| crystal | case | functional | remark | result |
|---|---|---|---|---|
| tetragonal zirconia | Co_Zr | r²SCAN | this charge state isn't settled | QTAIM charge of the Co atom with the defect in the -2 charge state 1.38 e; QTAIM charge of the Co atom with the defect in the -4 charge state 0.51 e; QTAIM charge of the Co atom with the defect in the -5 charge state 0.17 e |
| CoCl2 (10-14) surface | top Co atom (originally bonded to 5 Cl) carrying 2 N2H4, 1.49 nm² cell | r2SCAN+rVV10 | - | Bader net atomic charge (NAC) of Co 1.24 e; total ligand charge by Bader partitioning 0.28 e; outward displacement of the Co atom 0.19 angstrom; shortest Co-surface bond distance, d_min 2.40 angstrom; number of surface bonds retained by the Co atom 4 |